At the PBEsol level, Janus monolayer SiGeTe₂ of SnS type with Si–Te in the top sublayer and Ge–Te in the bottom sublayer (structural relaxation initialized in a polar state) (remark: not checked against measurements; another form is lower than the polar one) shows a lattice constant along the armchair axis of 4.208 Å, a lattice constant along the zigzag axis of 4.121 Å, a thickness between its outer atomic planes of 2.97 Å, a polar displacement of the metals along the armchair axis of 0.218 Å, an in-plane 2D polarization of 323 pC/m and an electrostatic potential step (vacuum above minus below) of -0.156 V.